First-principles data

formula; symmetry; functional; formation enthalpy [eV/atom]
TiSi3; #74; r²SCAN; -0.4